PBE+U gives orthorhombic YFeO3 [Pnma] (remark: the highest polar mode's) a TO phonon frequency at Γ of 521 1/cm.
vdW-DF3-opt2 gives cubic diamond (C) a TO phonon frequency at Γ of 1298 1/cm and a Γ-point LO phonon wavenumber of 1298 1/cm. As measured, it has a zone-centre TO phonon of 1332 cm⁻¹ (diamond, 300 K, Raman) and a zone-centre LO phonon of 39.9 THz (diamond, degenerate LO-TO mode).
SCAN gives beta-GaN a TO phonon frequency at Γ of 547 1/cm. As measured, it has a zone-centre TO phonon of 555 cm⁻¹ (zincblende, 298 K, Raman).
GGA-PBE gives zinc blende GaP a TO phonon frequency at Γ of 345 1/cm. When GaP (F-43m) is measured, the zone-centre TO phonon is 11 THz (given as lowest phonon mode).
rVV10 predicts that rock-salt SnTe [Fm-3m] (remark: negative for an imaginary frequency, so the structure is unstable in this method) has a TO phonon frequency at Γ of -53.3 1/cm. As measured, it has a zone-centre TO phonon of 3.2 meV, or 25.8 cm⁻¹ (rock salt, 4 K).
HSE gives K3YF6 [P21/c] (remark: the highest polar mode's) a TO phonon frequency at Γ of 406 1/cm.
revPBE+D3 predicts that orthorhombic GdFeO3 [Pnma] (remark: the highest polar mode's) has a TO phonon frequency at Γ of 514 1/cm.
GGA-PBE predicts that ZnTe [F-43m] has a TO phonon frequency at Γ of 168 1/cm. In the lab, it shows a zone-centre TO phonon of 177 cm⁻¹ (300 K).
revPBE+D3 predicts that cubic ZnSe has a TO phonon frequency at Γ of 215 1/cm. In experiments on it, the zone-centre TO phonon is 26.4 meV, or 213 cm⁻¹ (zincblende, single crystal, 300 K, inelastic neutron scattering).
SCAN predicts that fluorite ZrO2 has a TO phonon frequency at Γ of 247 1/cm. As measured, it has a zone-centre TO phonon of 354 cm⁻¹ (fluorite).
PET-OMat, harmonic, on a structure that the potential relaxed and DFT didn't predicts that cubic LiF [Fm-3m] has a TO phonon frequency at Γ of 255 1/cm. In the lab, it shows a zone-centre TO phonon of 307 cm⁻¹ (cubic).
r2SCANh predicts that sulvanite Cu3VS4 (remark: the highest polar mode's) has a TO phonon frequency at Γ of 461 1/cm.
HSEsol gives fluorite-type SrCl2 [Fm-3m] a TO phonon frequency at Γ of 143 1/cm. As measured, it has a zone-centre TO phonon of 141 cm⁻¹ (fluorite, single crystal, infrared).
HSE predicts that fluorite CeO2 has a TO phonon frequency at Γ of 266 1/cm. As measured, CeO2 (Fm-3m) has a zone-centre TO phonon of 275 cm⁻¹ (F1u mode).
LAK gives CsCl-type TlI [Pm-3m] a TO phonon frequency at Γ of 21.9 1/cm. As measured, it has a zone-centre TO phonon of 53 cm⁻¹ (CsCl type, infrared absorption).
GGA-PBE predicts that rhombohedral RbClO3 [R3m] (remark: the highest polar mode's) has a TO phonon frequency at Γ of 905 1/cm.
LDA predicts that rock salt LiH has a TO phonon frequency at Γ of 648 1/cm. Experiment gives it a zone-centre TO phonon of 584 cm⁻¹ (table mostly at 300 K).
r2SCAN+rVV10 predicts that B1 PbS has a TO phonon frequency at Γ of 60.9 1/cm. In the lab, it shows a zone-centre TO phonon of 65.3 cm⁻¹ (300 K).
HSEsol gives γ-CuBr [F-43m] a TO phonon frequency at Γ of 143 1/cm. Measurements on CuBr (F-43m) find a zone-centre TO phonon of 125 cm⁻¹ (zincblende).
BLYP gives β-MnS a TO phonon frequency at Γ of 262 1/cm.
HSEsol gives wulfenite (PbMoO4) [I4_1/a] (remark: the highest polar mode's) a TO phonon frequency at Γ of 791 1/cm.
r²SCAN predicts that rock salt SrS [Fm-3m] has a TO phonon frequency at Γ of 184 1/cm. Experiment gives it a zone-centre TO phonon of 194 cm⁻¹ (NaCl type).
revTPSS gives rock salt NaF a TO phonon frequency at Γ of 232 1/cm. Experimentally, it has a zone-centre TO phonon of 244 cm⁻¹ (cubic).
GGA-PBEsol gives 2H-WSe2 [P6_3/mmc] (remark: the highest polar mode's) a TO phonon frequency at Γ of 305 1/cm.